First-principles data

## amorphous InGaZnO4 of low density (5.53 g/cm³), 24 Zn atoms, defect-free, quenched sample 7
r²SCAN with semicore states results
remark: such values missed their lab check; a learned potential made the glass
average absolute nuclear quadrupole coupling constant C_Q of ⁶⁷Zn across all sites: 22.9 MHz
mean zinc-67 quadrupolar coupling magnitude C_Q for the 21 atoms with 4 oxygen nearest neighbours: 22.9 MHz
mean zinc-67 quadrupolar coupling magnitude C_Q for the 3 atoms with 5 oxygen nearest neighbours: 23.3 MHz

## free-standing (011) slab of polar orthorhombic (Pca21) Hf0.5Zr0.5O2 with 8 cation layers, polar axis c, Hf and Zr in alternate planes, with 1 × (O²⁻ added on the positive face and O²⁻ taken off on the negative face) per 37 Å² cell
HSE06 on r²SCAN+rVV10 geometries results
remark: not checked against measurements; it may have no barrier to the lower form; only metastable
vacuum level step across the film (positive-polarization side minus negative-polarization side): 1.60 eV

## interstitial F in amorphous In-Ga-Zn oxide (In:Ga:Zn = 2:1:1), at a site where it rests at charge -1 as a fluoride ion, with F bonded to Ga at 2.03 Å, In at 2.31 Å, Zn at 2.32 Å, Fermi level at the conduction band minimum, against ½F2
DD-PBE0 results
remark: a learned potential made the glass; not checked against measurements; one site in one model
energy required to form the defect in charge state -1: -3.10 eV

## reaction Rh(acac)(cod)* → Rh(cod)* + acac* on Rh(111) precovered with 10.2 H per nm², 1.57 nm² cell, acac: acetylacetonate, cod: 1,5-cyclooctadiene
optB88-vdW//rev-vdW-DF2 results
remark: the same calculation in rev-vdW-DF2 missed its lab check on clean surfaces' barriers; any barrier to entering the layer is left out; DFT didn't follow the whole path
apparent activation energy relative to the gas-phase reactant: -2.03 eV

## LaNi5P3 [Cmcm], r2SCAN structure, axes a < c < b
LAK results
average Fermi velocity: 2.52 ×10⁵ m/s

## superlattice of alternating (001) layers of anatase TiO2 and GeO2, alternating 1 and 1 cation layers, stress-free, space group I-4m2
r²SCAN+rVV10 results
remark: not checked against measurements
O-projected weight of the valence band edge: 0.93
Ti-projected weight of the valence band edge: 0.05
normalized projection of the CBM onto Ti atoms: 0.98

## zirconium tin silicide (Zr5Sn3Si) [#193], r2SCAN-relaxed structure
HSE06 hybrid DFT results
specific Sharvin conductance, (0001) plane: 0.406 ×10¹⁵ S/m²
specific Sharvin conductance, (10-10) plane: 0.242 ×10¹⁵ S/m²
specific Sharvin conductance, (11-20) plane: 0.248 ×10¹⁵ S/m²
specific Sharvin conductance, (10-11) plane: 0.371 ×10¹⁵ S/m²

## one Pb atom on free-standing monolayer h-BN with a single N vacancy, where it lands from above, in a periodic sheet of 71 atoms
r²SCAN+rVV10 results
HOMO level, with the atom-side vacuum level as zero: -4.45 eV
E_LUMO vs. vacuum level on the side with the atom: -3.30 eV

## monoclinic P21/c ZrO2 doped with 6.25% Te on the cation sites, cell and ions relaxed to zero stress, single Zr30Te2O64 SQS cell
HSE06 on r²SCAN+rVV10 geometries results
remark: not checked against measurements
relative energy with respect to the ferroelectric Pca2_1 phase: -67.1 meV per formula unit

## amorphous Ga2O3, Ga atom (with a share of the trapped electrons; neighbours O at 1.90, 1.90, 1.92 and 2.25 Å; nearest metal Ga at 2.48 Å; 1.78 Å from the defect) at an O vacancy (charge 0; the missing O was bonded to 4 Ga; nearest metals Ga at 1.5 Å, Ga at 1.8 Å, Ga at 2.3 Å, Ga at 2.3 Å and Ga at 3.4 Å)
r2SCAN meta-GGA results
remark: not checked against measurements; a learned potential made the glass; with the core hole its sign may differ
initial-state Ga 1s core-level shift (CLS) from the mean Ga binding energy in the defect-free film: -0.20 eV
initial-state Ga 1s core-level binding energy shift relative to the same atom in the defect-free structure: -0.12 eV

## gaseous Si(NCO)4, name: tetrakis(isocyanato)silane
ωB97X-D3(BJ) results
Si–N distance (center to ligand): 1.685 Å
smallest N–Si–N valence angle: 108 degrees
θ_max(N–Si–N): 110 degrees

## amorphous SiO2 with 4.1×10¹⁴ OH/cm², reaction [C4H9O3P]H* + HfCp2Me2 → [C4H9O3P]Hf(C5H5)2Me* + CH4 (HfCp2Me2 = bis(cyclopentadienyl)dimethylhafnium) at a full inhibitor layer of butylphosphonic acid (bound by BuPO3H2 + OH* → PC4H10O3* + H2O; 3.4 per nm²), less one molecule per cell,, surface cell area 1.45 nm²
ωB97M-V//r²SCAN+rVV10 results
remark: not checked against measurements; one patch of a glass that a learned potential made; the slab has a lower form
transition-state energy relative to the separated reactants: -0.28 eV
activation barrier from the adsorbed state: 0.64 eV
reaction energy to the adsorbed products, relative to the separated reactants: -3.06 eV
E(separated products) − E(separated reactants): -2.74 eV

## rutile-type TiO2 with 1 Ge substituted for Ti per 8 formula units, pseudomorphic (101) film on RuO2, P-1 phase, ideal rutile frame
PBEsol on r²SCAN+rVV10 geometries results
remark: not checked against measurements
average Born effective charge of Ti along the a axis: 6.28 e
mean Born charge of titanium in the b direction: 6.02 e
average c-axis Born charge of titanium: 7.36 e
average Born effective charge of Ge along the a axis: 4.94 e
mean Born charge of germanium in the b direction: 4.81 e
average c-axis Born charge of germanium: 5.38 e

## the reaction WOF3* → WOF2* + F* on W(110)
rev-vdW-DF2 results
remark: this method puts whole depositions too far uphill
reaction energy with each species adsorbed separately: 0.15 eV

## reaction Ir(CH3CH(CH2)CH3)F5* → Ir(CH3C(CH2)CH3)F5* + H* on Al/Ir-terminated IrAl(110)
rev-vdW-DF2 results
r(C···H) of the scissile bond in the transition structure: 2.15 Å
imaginary frequency of the transition state (magnitude, rigid slab): 76 cm⁻¹
net QTAIM charge on the adsorbate in the transition state: -1.87 e
ΔE_ZPE‡ for the forward reaction: -0.16 eV

## titanium silicide (TiSi2) [#63], Ti(Si), 4-fold Wyckoff position with m2m site symmetry, lowest form of this kind found
RPBE + dilute-defect thermodynamics with r²SCAN vibrations results
remark: not checked against measurements
base-10 logarithm of the equilibrium number of defects per lattice site at 400 °C in the stoichiometric compound: -14.3
log10 of the equilibrium defect site fraction (per lattice site) at 400 °C, 0.2 at.% Si excess: -19.7
log10 of the equilibrium defect site fraction (per lattice site) at 400 °C, 0.2 at.% Ti excess: -3.6